| crystal | symmetry | system | functional | result |
|---|---|---|---|---|
| As4S3Se3 | Cm | sheet, 2 layers | PBE+D3(BJ) | mean distance to the nearest neighbour 2.443 Å; height between the outermost atoms 12.23 Å; mean spacing of the layers 6.548 Å |
| Co2 Ni1 Ru1 Si8 | I4/mmm | - | PBE | theoretical band gap 0.00 eV |